Calculated properties

[BEEF-vdW] SrPt2As (No. 122) (remark: doubtful: it includes the strain energy of another functional's geometry): formation energy per atom = -0.67 eV/atom
[DFT (PBEsol)] CrMnPd6 (No. 123): calculated density = 10.94 g/cm³, mean NN distance = 2.701 angstrom, length of lattice vector a = 3.844 angstrom, length of lattice vector c = 7.660 angstrom, mean distance between the palladium site and the 12 closest atoms = 2.715 angstrom
[SCAN] Ge6SSe2Te3 (C2/m), at 1 GPa: theoretical band-gap energy = 0.19 eV
[PBE+U] EuHgSnSe4 (Ama2): mean atomic volume = 30.4 Å³/atom
[TASK] Sr4Sc2C (I41/amd): density of states N(E) averaged over approximately EF ± 0.4 eV = 1.594 states/eV per atom
[rev-vdW-DF2] VSn2S4Se2 (No. 164): density of states N(E) averaged over approximately EF ± 0.2 eV = 0.450 states/eV per atom, spin polarization near the Fermi level = 75.36 %, largest atomic spin magnetic moment = 1.280 μB
[HSEsol] AuGaCl4 (P-1): theoretical band-gap energy = 3.83 eV
[PET-OMat-S+D3(BJ) (machine-learned potential)] stannite Cu2CdGeSe4, (100) plane strained biaxially by -4.5%: strain energy per atom = 16.79 meV atom⁻¹, mean biaxial stress (tension positive) = -2.680 GPa